Computed values

orthorhombic Y-Co-Cu compound YCo2Cu3 in Pmma, #51 was studied in DFT-r2SCAN, where its shear modulus μ equals 52 GPa and its tensile modulus equals 137 GPa.